Computed values

Crystal	Symmetry	Case	experiment	Method	Result
Hf3TaIn2B6	P3m1	-	-	r2SCAN	density 10.89 g/cm³; energy above competing phases 113 meV/atom; cohesive energy 6.49 eV/atom; states at Fermi level 0.33 per eV per atom
CoNi23Ga12Sb12	C2/m	-	-	r2SCAN+rVV10	density 8.40 g/cm³; energy above competing phases 52 meV/atom; cohesive energy 4.20 eV/atom; states at Fermi level 0.55 per eV per atom
ramsdellite TiO2	Pnma	-	density = 3.87 g/cm³ (TiO2-R (ramsdellite))	revTPSS	density 3.84 g/cm³
Hf₇O₁₅Sn	P2₁	-	-	r2SCAN	density 9.59 g/cm³; energy above competing phases 45 meV/atom; cohesive energy 7.48 eV/atom
As₃Pt₁₀Te₁₇	Pm	spin polarisation off	-	r2SCAN	density 9.66 g/cm³; cohesive energy 3.87 eV/atom; states at Fermi level 0.22 per eV per atom
LaMoSe₁₄Ta₃W₃	P6̄	-	-	r2SCAN+rVV10	density 7.86 g/cm³; energy above competing phases 55 meV/atom; cohesive energy 5.33 eV/atom
AgIrO₃	Pn3̄	-	-	r2SCAN	density 8.98 g/cm³; energy above competing phases 83 meV/atom; cohesive energy 4.26 eV/atom; states at Fermi level 0.37 per eV per atom
IrLa₂O₆Sr	P2₁/c	-	-	r2SCAN	density 7.43 g/cm³; energy above competing phases 75 meV/atom; cohesive energy 6.08 eV/atom
CCl₂Mo₂	P3̄m1	-	-	r2SCAN+rVV10	density 5.54 g/cm³; energy above competing phases 158 meV/atom; cohesive energy 5.10 eV/atom
B₂Se₃	Cc	-	-	r2SCAN	density 5.01 g/cm³; energy above competing phases 96 meV/atom; cohesive energy 4.11 eV/atom
SrAs	P-62m	-	-	r2SCAN	density 4.36 g/cm³; energy above competing phases -31 meV/atom; cohesive energy 3.62 eV/atom
AsBiI₃Y	P3	-	-	r2SCAN+rVV10	density 5.05 g/cm³; energy above competing phases 67 meV/atom; cohesive energy 3.42 eV/atom
TlPb7Te8	Fm-3m	-	-	r2SCAN+rVV10	density 8.19 g/cm³; energy above competing phases 18 meV/atom; cohesive energy 3.20 eV/atom; states at Fermi level 0.40 per eV per atom
trigonal F₆GeK₂	-	-	density = 3.32 g/cm³	r2SCAN	density 3.50 g/cm³; energy above competing phases -67 meV/atom; cohesive energy 4.21 eV/atom
NaSrTaSiO6	F-43m	-	-	r2SCAN	density 6.42 g/cm³; energy above competing phases 97 meV/atom; cohesive energy 6.24 eV/atom
ZnAl2SiN4	Pc	-	-	r2SCAN	density 4.08 g/cm³; energy above competing phases 19 meV/atom; cohesive energy 5.35 eV/atom